DFT results

crystal, symmetry, case, theory, result
Sc₆Ru₄FeCo, P4/mmm, uniaxially strained by +3% along [100], PBEsol+DMFT, maximum dynamically screened moment of a d shell in the paramagnetic state 1.363 μB; maximum short-time (τ = 0) d-shell moment 2.057 μB; quasiparticle mass enhancement factor m*/mb 1.854
Mn2C, Pnnm, -0.8% uniaxial strain along [010], PBEsol+DMFT, maximum dynamically screened moment of a d shell in the paramagnetic state 0.954 μB; maximum short-time (τ = 0) d-shell moment 2.174 μB; quasiparticle mass enhancement factor m*/mb 2.172
HfCr₂N, Cmmm, -, PBEsol+DMFT, maximum dynamically screened moment of a d shell in the paramagnetic state 0.547 μB; maximum short-time (τ = 0) d-shell moment 2.127 μB; quasiparticle mass enhancement factor m*/mb 1.506
Ta₃Mo₄, I4/mmm, -, PBEsol+DMFT, maximum dynamically screened moment of a d shell in the paramagnetic state 0.065 μB; maximum short-time (τ = 0) d-shell moment 1.740 μB; quasiparticle mass enhancement factor m*/mb 1.058
Hf₃NbCN₂, Imm2, uniaxially strained by +0.5% along [001], PBEsol+DMFT, maximum dynamically screened moment of a d shell in the paramagnetic state 0.033 μB; maximum short-time (τ = 0) d-shell moment 1.663 μB; quasiparticle mass enhancement factor m*/mb 1.030
MgLa2CoAu, P4/mmm, -, PBEsol+DMFT, maximum dynamically screened moment of a d shell in the paramagnetic state 0.000 μB; maximum short-time (τ = 0) d-shell moment 1.321 μB; quasiparticle mass enhancement factor m*/mb 1.048
Fe₂PtNi₃, P4/mmm, -, PBEsol+DMFT, maximum dynamically screened moment of a d shell in the paramagnetic state 2.339 μB; maximum short-time (τ = 0) d-shell moment 2.652 μB
Cu2Sb-type MnAlGe, P4/nmm, -0.5% uniaxial strain along [100], PBEsol+DMFT, maximum dynamically screened moment of a d shell in the paramagnetic state 1.801 μB; maximum short-time (τ = 0) d-shell moment 2.486 μB
CuNbN2, R-3m, -, PBEsol+DMFT, maximum dynamically screened moment of a d shell in the paramagnetic state 0.000 μB; maximum short-time (τ = 0) d-shell moment 1.481 μB
ordered Hf₀.₅Ti₀.₅Ga₂Al₃, I4̄2m, -, PBEsol+DMFT, maximum dynamically screened moment of a d shell in the paramagnetic state 0.101 μB; maximum short-time (τ = 0) d-shell moment 1.654 μB; quasiparticle mass enhancement factor m*/mb 1.042
VWHf₂C₄, R3̄m, -, PBEsol+DMFT, maximum dynamically screened moment of a d shell in the paramagnetic state 0.167 μB; maximum short-time (τ = 0) d-shell moment 1.740 μB; quasiparticle mass enhancement factor m*/mb 1.107
Nb2Cr3N5, P-6m2, -, PBEsol+DMFT, maximum dynamically screened moment of a d shell in the paramagnetic state 0.816 μB; maximum short-time (τ = 0) d-shell moment 2.034 μB; quasiparticle mass enhancement factor m*/mb 1.572
Ir4Ni, C2/m, at 8 GPa, PBEsol+DMFT, maximum dynamically screened moment of a d shell in the paramagnetic state 0.162 μB; maximum short-time (τ = 0) d-shell moment 1.055 μB; quasiparticle mass enhancement factor m*/mb 1.174
Nb₂WHfO₈, Cmmm, using the Nb₂WTiO₈ cell parameters, PBEsol+DMFT, maximum dynamically screened moment of a d shell in the paramagnetic state 0.219 μB; maximum short-time (τ = 0) d-shell moment 1.448 μB; quasiparticle mass enhancement factor m*/mb 1.113
Ba₂NiCuAs₂, P6̄m2, using the Sr₂NiCuAs₂ cell parameters, PBEsol+DMFT, maximum dynamically screened moment of a d shell in the paramagnetic state 0.180 μB; maximum short-time (τ = 0) d-shell moment 0.944 μB; quasiparticle mass enhancement factor m*/mb 1.383
Mo₅S₆, P3̄1c, -, PBEsol+DMFT, maximum dynamically screened moment of a d shell in the paramagnetic state 0.146 μB; maximum short-time (τ = 0) d-shell moment 1.732 μB; quasiparticle mass enhancement factor m*/mb 1.133
Pd₂NiSi₄, C2/m, uniaxially strained by -1.6% along [100], PBEsol+DMFT, maximum dynamically screened moment of a d shell in the paramagnetic state 0.000 μB; maximum short-time (τ = 0) d-shell moment 0.970 μB; quasiparticle mass enhancement factor m*/mb 1.040
Pd₄In, Imma, -, PBEsol+DMFT, maximum dynamically screened moment of a d shell in the paramagnetic state 0.046 μB; maximum short-time (τ = 0) d-shell moment 0.701 μB; quasiparticle mass enhancement factor m*/mb 1.081
Ir₂Co₄PtGeSi₄, I4mm, -, PBEsol+DMFT, maximum dynamically screened moment of a d shell in the paramagnetic state 0.321 μB; maximum short-time (τ = 0) d-shell moment 1.365 μB; quasiparticle mass enhancement factor m*/mb 1.441
W₂MoCrN₄, P6̄, -, PBEsol+DMFT, maximum dynamically screened moment of a d shell in the paramagnetic state 0.946 μB; maximum short-time (τ = 0) d-shell moment 2.163 μB; quasiparticle mass enhancement factor m*/mb 1.466
Ba₂HfNbO₆, Fm3̄m, "(111) biaxial strain, ε = +3%", PBEsol+DMFT, maximum dynamically screened moment of a d shell in the paramagnetic state 0.499 μB; maximum short-time (τ = 0) d-shell moment 1.485 μB; quasiparticle mass enhancement factor m*/mb 1.620
SrCaPd2O6, Amm2, -1.6% uniaxial strain along [010], PBEsol+DMFT, maximum dynamically screened moment of a d shell in the paramagnetic state 0.000 μB; maximum short-time (τ = 0) d-shell moment 1.115 μB
CrNi₃As₂, Ibam, using the CrPd₃As₂ cell parameters, PBEsol+DMFT, maximum dynamically screened moment of a d shell in the paramagnetic state 3.843 μB; maximum short-time (τ = 0) d-shell moment 4.021 μB
Hf4MnFe3, P4/mmm, at 2 GPa, PBEsol+DMFT, maximum dynamically screened moment of a d shell in the paramagnetic state 0.582 μB; maximum short-time (τ = 0) d-shell moment 1.929 μB; quasiparticle mass enhancement factor m*/mb 1.474
TiNiPb, Cmcm, -, PBEsol+DMFT, maximum dynamically screened moment of a d shell in the paramagnetic state 0.312 μB; maximum short-time (τ = 0) d-shell moment 1.698 μB; quasiparticle mass enhancement factor m*/mb 1.368
Fe₃In₄, C2/m, P = 16 GPa, PBEsol+DMFT, maximum dynamically screened moment of a d shell in the paramagnetic state 1.246 μB; maximum short-time (τ = 0) d-shell moment 2.051 μB; quasiparticle mass enhancement factor m*/mb 2.901
CoTiRhSe₄, Cm, -, PBEsol+DMFT, maximum dynamically screened moment of a d shell in the paramagnetic state 1.629 μB; maximum short-time (τ = 0) d-shell moment 1.843 μB
Co8NiIr, P3m1, -, PBEsol+DMFT, maximum dynamically screened moment of a d shell in the paramagnetic state 0.822 μB; maximum short-time (τ = 0) d-shell moment 1.623 μB; quasiparticle mass enhancement factor m*/mb 2.091
inverse Heusler Mn2CoGe, F-43m, +1.2% uniaxial strain along [110], PBEsol+DMFT, maximum dynamically screened moment of a d shell in the paramagnetic state 2.791 μB; maximum short-time (τ = 0) d-shell moment 3.113 μB
CoPtZnO₄, Imma, -, PBEsol+DMFT, maximum dynamically screened moment of a d shell in the paramagnetic state 2.847 μB; maximum short-time (τ = 0) d-shell moment 2.876 μB
TaMnPd6, P4/mmm, -, PBEsol+DMFT, maximum dynamically screened moment of a d shell in the paramagnetic state 4.118 μB; maximum short-time (τ = 0) d-shell moment 4.188 μB
V₃CP, Cmcm, -, PBEsol+DMFT, maximum dynamically screened moment of a d shell in the paramagnetic state 0.155 μB; maximum short-time (τ = 0) d-shell moment 1.817 μB; quasiparticle mass enhancement factor m*/mb 1.234